Crystal	Space group	Case	experiment	Method	Remark	Result
SrPd₂Si₂(100) surface	I4/mmm	8.5-Å-thick slab	-	r2SCAN	-	computed band gap 0.00 eV
CaBe2N2	I4/mcm	-	-	r2SCAN	-	formation energy -1.28 eV per atom
YMnAl₃	Pm3̄m	-	-	PBEsol	-	density of states within about 0.4 eV of the Fermi level 0.390 states/eV per atom; shear modulus (Hill average) 46.34 GPa; Young's modulus (Hill average) 119.4 GPa; elastic constant C11 252.5 GPa; elastic constant C12 14.82 GPa; elastic constant C44 21.64 GPa
Ga₂GeSe	I4̄2d	-	-	r2SCAN	-	formation energy -0.35 eV per atom
SnSbTe₃	P2₁/m	-	-	rVV10	-	bulk modulus 33 GPa
Hf2ZrSnS8	C2/m	-	-	rev-vdW-DF2	-	computed band gap 0.00 eV
Zr₂BiAs	P6₃/mmc	Mg-on-Bi substitution, on 1 of 8 sublattice sites	-	PBEsol	-	substitution energy 2.15 eV
Rb13Ba2Au5Br10	I4	far pair	-	PET-OMat-S (machine-learned potential)	-	interaction energy of the pair (negative for attraction) 0.796 eV
ordered NbSe₁.₅Te₀.₅	P6̄m2	Cl-on-Te substitution, on 1 of 6 sublattice sites	-	HSE06+D3(BJ)	doubtful: it includes the strain energy of another functional's geometry	substitution energy -1.46 eV
BeZnS2	Pna21	neutral Zn vacancy, 32-atom cell, from the pure elements	-	HSE06	doubtful: it includes the strain energy of another functional's geometry	formation energy 5.27 eV
RuCo3	P-3m1	-	-	SevenNet-0 (machine-learned potential)	-	formation energy 0.11 eV per atom
Ti₄Nb₃N₇	C2/m	neutral interstitial C, 42-atom simulation cell, with respect to the elemental phases	-	HSE06	doubtful: it includes the strain energy of another functional's geometry	formation energy 4.61 eV
BaYF₅	P4/mmm	-	-	r2SCAN	-	lattice constant a 3.858 Å; lattice constant c 6.614 Å
InGa₂PAs₂	Cm	neutral P-on-As antisite (next to 3 Ga and 1 In), 36-atom simulation cell, with respect to the elemental phases	-	LDA	doubtful: it includes the strain energy of another functional's geometry	formation energy -0.03 eV
BaSr₃Mg₂Si₄O₁₄	Cm	-	-	rigid-ion Morse (force field)	-	bulk modulus 71 GPa
tetragonal scheelite bismuth vanadate	-	-	a = 5.147, c = 11.722 Å (tetragonal scheelite type)	r2SCAN	-	lattice constant a 5.122 Å; lattice constant c 11.62 Å
YCoGe₂(100) surface	Cmcm	10.2-Å-thick slab	-	LDA	-	density of states within about 0.2 eV of the Fermi level 0.801 states/eV per atom
Y₂ScCu₃(101) surface	P4/mmm	12.7-Å-thick slab	-	HSE06	-	computed band gap 0.00 eV
Nb₄VC₂N₃	P3m1	Co-on-vanadium substitution, on 1 of 4 sublattice sites	-	HSE06	-	density of states within about 0.4 eV of the Fermi level 0.243 states/eV per atom; spin polarisation near the Fermi level -3.93 %; largest spin moment on one atom 2.125 μB
Nb₄W₃	R3̄m	-	-	MACE-MPA-0 (machine-learned potential)	-	formation energy -0.05 eV per atom
Sr7Ca3	P-1	(001) surface, 10.2 Å film	-	r2SCAN+D3(BJ)	-	surface energy 0.54 J/m²
Mg₂ScCu	P4mm	Zn-on-Mg substitution (4-fold site), doped with 25% zinc	-	r2SCAN	-	lattice constant a 3.117 Å; lattice constant c 7.570 Å; mean distance from the doped site to its 4 nearest neighbours 2.617 Å; change in volume per atom -5.965 %
WRuO₄	Cmmm	-	-	PBEsol	-	density of states within about 0.4 eV of the Fermi level 0.461 states/eV per atom
Mg₂Al₃GaO₈	R3̄m	-	-	SG4	doubtful	hole mass (harmonic mean over directions) 2.175 m_e
SrAu₂Ga	P6₃/mmc	-	-	r2SCAN	-	volume 23.6 Å³ per atom
InAl₂As₂Sb(100) surface	I4̄m2	4.2-Å-thick slab	-	HSE03	-	computed smallest direct gap 1.919 eV
Ag₂Cr₂SiS₆	C2/m	P-on-S substitution (3-fold site), on 1 of 18 sublattice sites	-	r2SCAN	not the ground state	substitution energy 1.90 eV
Cs₂SiH₆	Fm3̄m	neutral vacancy on the Si sublattice, periodic cell with 36 atoms	-	r2SCAN	-	computed widest gap near the Fermi level 2.106 eV; computed gap between filled and empty levels 2.106 eV
Ti₆CuTe₂	-	thin film exposing the (101̄0) face, about 12 Å thick, orientation given in the ordered crystal's axes, with zirconium in place of the outermost titanium	-	PBEsol	-	work function 3.59 eV
BaLa₂Se₃	P3̄m1	-	-	r2SCAN+D4	-	density of states within about 0.4 eV of the Fermi level 0.452 states/eV per atom
rock-salt barium oxide	-	-	band gap = 4.0 eV (rocksalt)	DD-r2SCANH	-	computed band gap 4.31 eV
Au₄AgIn₃Bi₂	P3m1	Sn-on-Bi substitution (11-fold site), on 1 of 6 sublattice sites	-	SG4	-	substitution energy -0.32 eV